First-principles data

Crystal & Symmetry & Case & Functional & Volume [Å3/atom] \\
\hline
NbSiSe & P4/nmm & -1.6% biaxial strain in the (001) plane & rev-vdW-DF2 & 18.1 \\
In4GeP2Te & I-42m & - & PET-OMAD-S+D3(BJ) (machine-learned potential) & 27.7 \\